Computed values

Within r2SCAN meta-GGA, Pt₉Si₂Sb in P4/mmm, no. 123 is found to have a dNN(Pt–Pt) of 2.72 Å, a dNN(Pt–Si) of 2.72 Å and a dNN(Pt–Sb) of 2.80 Å.
Within r2SCAN meta-GGA, CsKAgF₆ in C2, no. 5 is found to have a dNN(Ag–F) of 1.93 Å, a dNN(K–F) of 2.58 Å and a dNN(Cs–F) of 2.93 Å.
C8H13NO2 in P21 was studied in r²SCAN+rVV10, where its dNN(H–N) equals 1.03 Å, its dNN(C–H) equals 1.09 Å and its dNN(C–O) equals 1.21 Å.
MnPdAs in Pm was studied in r2SCAN meta-GGA, where its dNN(Mn–As) equals 2.45 Å and its dNN(Pd–As) equals 2.63 Å.
Within r²SCAN+U+rVV10, FeSbO₂Cl in P1, no. 1 is found to have a dNN(Sb–O) of 2.02 Å, a dNN(Fe–O) of 2.08 Å and a dNN(Fe–Cl) of 2.43 Å.
Within r2SCAN meta-GGA, CaRh₃GaSn in P6̄m2, no. 187 is found to have a dNN(Rh–Ga) of 2.51 Å, a dNN(Rh–Sn) of 2.60 Å and a dNN(Ca–Ga) of 3.31 Å.
Li₂TlMnBr₆ in R3̄, no. 148 was studied in r²SCAN+U+rVV10, where its dNN(Li–Br) equals 2.55 Å, its dNN(Mn–Br) equals 2.61 Å and its dNN(Tl–Br) equals 2.79 Å.
Within r2SCAN meta-GGA, MgRh₂Te in P4/mmm, no. 123 is found to have a dNN(Mg–Rh) of 2.78 Å and a dNN(Rh–Te) of 2.78 Å.
Within r²SCAN+U+rVV10, AgV₂Br₆ in P3̄1m, no. 162 is found to have a dNN(V–Br) of 2.58 Å and a dNN(Ag–Br) of 2.85 Å.
Ti6MoAl in R-3m was studied in r2SCAN meta-GGA, where its dNN(Ti–Mo) equals 2.66 Å, its dNN(Ti–Ti) equals 2.73 Å and its dNN(Ti–Al) equals 2.85 Å.
Within r2SCAN meta-GGA, LaEuGa3O7 in Cmm2 is found to have a dNN(Ga–O) of 1.80 Å, a dNN(La–O) of 2.43 Å and a dNN(Eu–O) of 2.51 Å.
Within r²SCAN+U, Rb₂FeF₅ in Pnma, no. 62 is found to have a dNN(Fe–F) of 1.90 Å and a dNN(Rb–F) of 2.82 Å.
CaMgPd₂Ga₂ in P3̄m1, no. 164 was studied in r2SCAN meta-GGA, where its dNN(Pd–Ga) equals 2.53 Å, its dNN(Mg–Pd) equals 2.81 Å and its dNN(Ca–Ga) equals 3.23 Å.
Within r²SCAN+U, KTl2PuCl6 in P21/c is found to have a dNN(Pu–Cl) of 2.72 Å, a dNN(K–Cl) of 3.09 Å and a dNN(Tl–Cl) of 3.14 Å.
Within r2SCAN meta-GGA, BiCuOTe in P4/nmm, no. 129 is found to have a dNN(Bi–O) of 2.35 Å and a dNN(Cu–Te) of 2.65 Å.
Within r2SCAN meta-GGA, NaLiCuH3 in P21/m is found to have a dNN(Cu–H) of 1.59 Å, a dNN(Li–H) of 1.90 Å and a dNN(Na–H) of 2.26 Å.
YCo in Pnma, no. 62 was studied in r2SCAN meta-GGA, where its dNN(Co–Co) equals 2.23 Å and its dNN(Y–Co) equals 2.89 Å.
Mg₅CrSe₆ in C2/m, no. 12 was studied in r2SCAN meta-GGA, where its dNN(Cr–Se) equals 2.60 Å and its dNN(Mg–Se) equals 2.69 Å.
Within r2SCAN meta-GGA, YSc₂Ag₄Si₄ in Immm, no. 71 is found to have a dNN(Si–Si) of 2.40 Å, a dNN(Ag–Si) of 2.51 Å, a dNN(Sc–Si) of 2.91 Å and a dNN(Y–Si) of 3.05 Å.
Rb₃BaMg₂Cl₉ in P3̄m1, no. 164 was studied in r²SCAN+rVV10, where its dNN(Mg–Cl) equals 2.44 Å, its dNN(Ba–Cl) equals 2.97 Å and its dNN(Rb–Cl) equals 3.37 Å.
Within r²SCAN+U+rVV10, Sr2PbMnBr8 in P2/m is found to have a dNN(Mn–Br) of 2.71 Å, a dNN(Pb–Br) of 2.98 Å and a dNN(Sr–Br) of 3.00 Å.
Sc4C in P-3m1 was studied in r2SCAN meta-GGA, where its dNN(Sc–C) equals 2.26 Å and its dNN(Sc–Sc) equals 3.11 Å.
KCaF3 in Pm-3m was studied in r2SCAN meta-GGA, where its dNN(Ca–F) equals 2.21 Å and its dNN(K–F) equals 3.12 Å.
AgCrO₄ in Cmcm, no. 63 was studied in r2SCAN meta-GGA, where its dNN(Cr–O) equals 1.64 Å and its dNN(Ag–O) equals 2.05 Å.